- amorphous InGaZnO4 of low density (5.53 g/cm³), O atom (bonded to 2 Ga and 1 Zn at 1.85 to 1.96 Å), defect-free, quenched sample 4: HSE06 on r²SCAN geometries (remark: such values missed their lab check; a learned potential made the glass) ¹⁷O quadrupole coupling constant (C_Q) 5.36 MHz
- amorphous phase of In-Ga-Zn-O with 4:1:1 cation stoichiometry, Ga atom (neighbours O at 1.85, 1.86, 1.93 and 2.24 Å; H at 1.69 Å; nearest metal In at 3.08 Å; 1.69 Å from the defect) at an O vacancy holding one H (charge +1; as H on metal; the missing O was bonded to 2 In and 2 Ga; nearest metals Ga at 1.8 Å, Ga at 2.0 Å, In at 2.3 Å, In at 2.4 Å and Ga at 3.4 Å): LAK ΔSCF on r²SCAN geometries (remark: not checked against measurements; a learned potential made the glass; without the cell's charged background, about 0.2 eV higher per unit of positive charge) Ga 2p core-level binding energy shift relative to the Ga average in the defect-free film 0.54 eV
- aqueous cleavage of the Sb-O bond of Sb(OH)2-OSb(OH)2 (a cluster model of the native oxide of a III-V compound of Sb) by water, model with 3 extra explicit waters, reacting associatively in pure water: ωB97M-V/SMD//B3LYP-D4 (remark: this method missed its lab check; the change with temperature is unreliable) activation free energy at 80 °C (largest rise from the reactants or any earlier minimum) 89.0 kJ mol⁻¹, decadic logarithm of the Eyring–Polanyi rate per bond in s⁻¹ at 80 °C in neat water -0.3, activation free energy at 160 °C (largest rise from the reactants or any earlier minimum) 104.6 kJ mol⁻¹, decadic logarithm of the Eyring–Polanyi rate per bond in s⁻¹ at 160 °C in neat water 0.3
- SiH₃Cl adsorbed on the Ir (111) facet: rev-vdW-DF2 (remark: some starts fell apart, so it may be short-lived) shortest interfacial Cl–Ir bond, adsorbate Cl to surface Ir 2.61 Å, maximum Si–H bond distance in the adsorbate 1.49 Å, length of the Si–Cl bond in the adsorbed state 2.12 Å
- rock-salt ZrAs, r2SCAN lattice parameters and atomic positions: r²SCAN with spin–orbit coupling (remark: the lattice has imaginary phonons at 295 K in one or more functionals) Fermi velocity averaged over the Fermi surface 7.86 ×10⁵ m/s
- clean (110) surface of tungsten, reaction Ru(EtCp)2 → C14H17Ru* + H* (by C-H scission; Ru(EtCp)2 = bis(ethylcyclopentadienyl)ruthenium) at a full inhibitor layer of butylphosphonic acid (bound by BuPO3H2 → PC4H10O3* + ½ H2; 5.4 per nm²), slab cell with a surface area of 1.48 nm²: optB88-vdW//r²SCAN+rVV10 (remark: not checked against measurements; a structure isn't fully relaxed; from a constrained structure, not a true saddle; the inhibitors move aside, over an unknown barrier) transition-state energy referenced to the reactants at infinite separation 5.83 eV, surface reaction barrier starting from the adsorbed state 6.59 eV, increase in TS energy caused by the inhibitor, relative to the uninhibited surface, each at its best site 8.95 eV
- the reaction Al(C2H5)2* + TiCpCl3* → Al(C2H5)2Cl* + TiCpCl2* on Al-terminated γ-TiAl(110): harmonic transition-state theory on optB88-vdW//rev-vdW-DF2 (remark: the same calculation in rev-vdW-DF2 missed its lab check on barriers; the program warned about an electronic state; only an estimate, as no saddle converged; a reactant or product has no intact minimum) log10 of the reverse reaction rate per site in s⁻¹ at unit coverages and 300 °C 0.4
- amorphous TiO₂ film surface with an areal OH density of 4.1/nm², MoCl5 adsorbed on a full inhibitor layer of 3-hexyne (bound by hexyne + H* → C6H11*; 2.7 per nm²), 1.46 nm² supercell, gas pressure 10 Pa: transition-state theory on HSE06-D3(BJ)//r²SCAN+rVV10 (remark: not checked against measurements; one patch of a glass that a learned potential made; with estimated vibrations) lg θeq for molecular adsorption at 400 °C, with no reactions considered -5.4
- saddle point for B migration into the Al/Ni-terminated (110) surface of NiAl, boron coverage 1.4 nm⁻², connecting the most favorable sites on the surface and at most 2.15 Å beneath it: rev-vdW-DF2 height of B relative to the top atomic plane of the clean surface -0.39 Å, shortest d(B–Ni) 1.90 Å, shortest d(B–Al) 2.09 Å, atoms-in-molecules (AIM) charge of boron -1.17 e
- gaseous Pt(MeCp)Me, name: methyl(methylcyclopentadienyl)platinum: ωB97M-V//ωB97X-D3(BJ) (remark: not checked against measurements; spin-contaminated; lacks the spin-orbit correction) vertical detachment energy of the isomerized anion 2.26 eV
- bilayer model 2 of a-SiO₂ on top of a-InGaZnO₄, Ga atom (bonded to 5 O at 1.83 to 2.06 Å; 4.8 Å into the amorphous InGaZnO4 from the interface) in a stack: r²SCAN ΔSCF on HSE06 geometries (remark: atoms' shifts narrowly missed their lab check; one small model of the interface) ΔEB(Ga 2p) referenced to the average line position inside the a-InGaZnO₄ layer 0.18 eV
- amorphous In-Ga-Zn oxide (In:Ga:Zn = 1:3:6), O atom (bonded to 4 Zn; 2.71 Å from the defect) at an O vacancy holding one H (charge -1; as H on metal; the missing O was bonded to 2 Ga and 2 Zn; nearest metals Ga at 1.8 Å, Ga at 2.2 Å, Zn at 2.4 Å, Zn at 2.6 Å and Zn at 2.9 Å): r2SCAN meta-GGA (remark: not checked against measurements; a learned potential made the glass; metals trap two of the electrons, and in HSE06 such forms are almost never as stable as charge +1; without the cell's charged background, about 0.2 eV higher per unit of positive charge; with the core hole its sign may differ) initial-state O 1s binding energy relative to the average for oxygen in the defect-free film 0.12 eV, initial-state ΔBE(O 1s) vs. the same atom without the defect 0.09 eV
- aqueous conversion of [Mn(HPO4)(H2O)5] (octahedral, sextet, ligand bound by 1 phosphoryl O, protonated at phosphoryl O) to [Mn(HPO4)(H2O)4] (octahedral, sextet, ligand bound by 2 phosphoryl O, protonated at phosphoryl O), balanced by liquid water; ligand, in any protonation state: phosphate: r²SCAN-D4/SMD//B3LYP-D4 with no outer waters (remark: not checked against measurements) standard Gibbs free energy change at 25 °C 10.6 kJ mol⁻¹
- bare Ru(0001) following nitrogen adsorption, 1.3 × 10¹⁴ cm⁻² N added, A = 0.76 nm² per surface cell: RPBE//r²SCAN+rVV10 (remark: r2SCAN+rVV10 missed its lab check on level shifts) surface work function 4.91 eV, Φ(modified) − Φ(unmodified) 0.11 eV
- the gas-phase oxidative addition Rh(Me-amd)(CO) + NH3 → RhH(Me-amd)(NH2)(CO), Me-amd: N,N'-dimethylacetamidinate: transition-state theory with Eckart tunneling on PW6B95-D3(BJ)//ωB97X-D3(BJ) (remark: the same calculation in ωB97M-V missed its lab check on rates; may be far slower at low pressure; the pair may be trapped as a complex) log10 of the bimolecular rate constant in cm³/(molecule·s) at 100 °C (high-pressure limit) -16.0, log10 of the bimolecular rate constant in cm³/(molecule·s) at 200 °C (high-pressure limit) -15.6, log10 of the bimolecular rate constant in cm³/(molecule·s) at 300 °C (high-pressure limit) -15.2, log10 of the bimolecular rate constant in cm³/(molecule·s) at 400 °C (high-pressure limit) -15.0
- gaseous SnH3(NMe2), name: (dimethylamido)trihydridotin: ωB97M-V without VV10//ωB97X-D3(BJ) (remark: not checked against measurements) orientationally averaged static electronic polarizability 11.5 Å3
- the superlattice extrinsic stacking fault on (1 1 1) with displacement vector 1/3[-1 -1 2] on each of two planes in L12 Al3Lu: r2SCAN meta-GGA area-normalised excess volume -0.13 Å, d_min(Al-Al) 2.73 Å, minimum Al-Lu internuclear distance 2.91 Å, d_min(Lu-Lu) 4.13 Å
- gaseous ZrMe, name: methylzirconium: B2GP-PLYP-D3(BJ)//ωB97X-D3(BJ) (remark: not checked against measurements; spin-contaminated) vertical photodetachment energy of the anion 0.66 eV
- a-In-Zn-O (cation ratio In:Zn = 5:1), In atom (bonded to 7 O; to 6 O without the defect; 3.97 Å from the defect) at an O vacancy holding two H (charge +2; as one H on metal and a hydroxyl; the missing O was bonded to 3 In; nearest metals In at 2.1 Å, In at 2.1 Å, In at 2.3 Å, In at 3.4 Å and In at 3.6 Å): LAK on r²SCAN geometries (remark: such values missed their lab check, which had only other elements; a learned potential made the glass; includes a lasting rearrangement of the glass) C_Q (e²qQ/h) of ¹¹⁵In 113 MHz
- clean (110) surface of molybdenum, reaction [C5H4N]* + Ru(tmm)(CO)3 → [C5H4N]Ru(tmm)(CO)2* + CO (Ru(tmm)(CO)3 = tricarbonyl(trimethylenemethane)ruthenium) at a full inhibitor layer of pyridine (bound by pyridine → C5H4N* + ½ H2; 4.6 per nm²), 1.54 nm² supercell, gas pressure 10 Pa: transition-state theory on rev-vdW-DF2//r²SCAN+rVV10 (remark: not checked against measurements; from a constrained structure, not a true saddle; the final products' energy is unknown; with estimated vibrations) log10(net TOF / s⁻¹) at 150 °C, without competing reactions -52.0, log10(net TOF / s⁻¹) at 250 °C, without competing reactions -42.6, log10(net TOF / s⁻¹) at 350 °C, without competing reactions -36.2
- interstitial F at the Σ3 (112)[1-10] symmetric tilt grain boundary in fluorite CoSi2, solute coverage 0.96 atoms/nm²: GGA-PBEsol (remark: not checked against measurements) lowest segregation energy relative to the same kind of site in bulk CoSi₂ (negative if bound) -2.67 eV
- solution-phase equilibrium C₄H₁₃N₃ + [Co(H₂O)₆]²⁺ ⇌ [Co(C₄H₁₃N₃)(H₂O)₃]²⁺ + 3 H₂O (solvent: water), ligand, in any protonation state: diethylenetriamine: ωB97M-V/SMD//B3LYP-D4 with 12 explicit outer waters (remark: this method missed its lab check; the method's mean absolute error on like measurements is 1.8 log units) lg K for complex formation at 25 °C 13.6, standard Gibbs energy of reaction (ΔrG°) at 25 °C -77.5 kJ mol⁻¹
- an intermediate of the gas-phase ligand exchange InCl3 + AlH3 → InHCl2 + AlH2Cl, singlet, with both the old and the new bonds: ωB97M-V//ωB97X-D3(BJ) (remark: not checked against measurements) enthalpy at 298 K with respect to the infinitely separated reactants -135.8 kJ mol⁻¹
- quartz (SiO₂) (No. 154), P_O center, M_tot = 1 μ_B at q = +4, M_tot = 0 μ_B at q = +3, metastable state at q = +4: r2SCAN meta-GGA (remark: it has rearranged away from the named sites; one charge is never the lowest (negative U); an unsure charge correction; one charge would lose its carrier to a band; from an extrapolated curve; such values missed their lab check) ΔE_rel at q = +4, initial geometry q = +3 1.98 eV